Simulation summary

DD-PBE0 on HSE06 geometries gives the nitrogen–lithium complex (N_O–Li_i) in monoclinic hafnium(IV) oxide (charge -1, spin 1/2, on the O site with 4 Hf at a mean 2.20 Å, about C1 symmetry, nucleus: Hf with 7 O at 2.04 to 2.26 Å, 5.76 Å from the atom with the most spin) (remark: this charge is never the stable one) a net spin on the atom (in its Voronoi cell) of 0.014 electrons.